Calculated properties

Calculations on an O atom (in Cl4HOSi2; bonded to H and Si; donating an H bond to O) of the adsorbed product of the step O-Si(SiCl3)Cl2* + H2O → O-Si(SiCl3)Cl(OH)* + HCl (earlier: Si2Cl6 binds at O-H and loses Cl as HCl; SiCl3 = trichlorosilyl) on a-SiO2 functionalized with OH at 4.1 groups/nm² (0.69 nm⁻² coverage) with HSE06 ΔSCF on r2SCAN+rVV10 geometries (remark: its lab check passed, but had no case like this; one small patch, and a learned potential made the glass; the surface is metastable, as it has a lower form; the product may have lower forms) yield an O 1s core-level binding energy (CLBE, from the surface's pre-adsorption vacuum level, aligned to one measured peak) of 538.11 eV and a XPS chemical shift of O 1s from the substrate component of -0.06 eV.